Calculated properties

fcc Al(100) grown on cubic BaO(100) by r2SCAN+rVV10 -> shortest nearest-neighbour distance across the interface 1.86 angstrom, interface dipole (ID) 3.41 eV
GaSe on SnS by r2SCAN+rVV10 with HSE06 band edges (remark: this method failed a lab check: barrier for holes) -> VBO (bottom layer relative to the top layer) 1.27 eV
P63/mmc WSe2(0001) on Fd-3m MgAl2O4(111) by r2SCAN+rVV10 -> W_sep 0.741 J m⁻², shortest nearest-neighbour distance across the interface 2.43 angstrom, interface dipole (ID) 0.324 eV
AlOCl/Mo0.75W0.25Se2 vdW heterojunction by HSE06 with r2SCAN's spin-orbit shift -> calculated band gap of the bottom layer 1.78 eV, calculated band gap of the top layer 7.51 eV
Nb3Te2 (I4/mmm) by r2SCAN -> volume 23.3 Å³ per atom
Ru(0001) on AlF3(10−10) by r2SCAN+rVV10 with HSE06 band edges -> electron Schottky barrier 2.68 eV
Fm-3m NaCl(100) on Pa-3 PtP2(100) by r2SCAN+rVV10 with HSE06 band edges -> VBO (film relative to the substrate) -2.26 eV, CBO (film relative to the substrate) 2.67 eV
TiGe2/Ga2AsSb(001) interface by r2SCAN with HSE06 band edges (remark: this method failed a lab check: a barrier's change between two contacts on one III–V crystal; this method failed a lab check: a barrier's change between two nitrides or other such compounds on Si or Ge) -> electron Schottky barrier 0.0412 eV, hole Schottky barrier 0.370 eV
R-3m Sb(0001) on P63/mmc MoS2(0001) by r2SCAN+rVV10 with HSE06 band edges (remark: this method failed a lab check: a barrier's change between two metals on one substrate) -> electron Schottky barrier 0.267 eV, hole Schottky barrier 1.18 eV
Fd-3m C(110) on Fddd Ag2SeO4(011) by r2SCAN+rVV10 -> shortest nearest-neighbour distance across the interface 1.44 angstrom, interface dipole (ID) 0.0315 eV
chalcopyrite AgGaTe2(110) grown on orthorhombic K2S3(010), fit 2 by r2SCAN+rVV10 -> W_sep 0.356 J m⁻², shortest nearest-neighbour distance across the interface 2.32 angstrom, interface dipole (ID) 1.85 eV
ZrSe2/MoSeTe vdW heterojunction by HSE06 with r2SCAN's spin-orbit shift (remark: unreliable, as it has next to no gap) -> calculated band gap of the bottom layer 1.59 eV, calculated band gap of the top layer 1.08 eV
trigonal SrMg2Sb2(10-11) grown on rhombohedral LiTaO3(11-20) by r2SCAN+rVV10 -> shortest nearest-neighbour distance across the interface 1.94 angstrom
tetragonal YPO4(100) grown on hexagonal MoTe2(0001) by r2SCAN+rVV10 with HSE06 band edges -> VBO (film relative to the substrate) -3.37 eV, CBO (film relative to the substrate) 3.29 eV
rock-salt MgO(100) grown on hexagonal Si3N4(10-10) by r2SCAN+rVV10 -> W_sep 2.19 J m⁻², shortest nearest-neighbour distance across the interface 1.67 angstrom, interface dipole (ID) -3.88 eV
R-3m KHoS2(10-14) on F-43m InP(110) by r2SCAN+rVV10 with HSE06 band edges (remark: 4f levels left out) -> VBO (film relative to the substrate) -0.743 eV, CBO (film relative to the substrate) 1.05 eV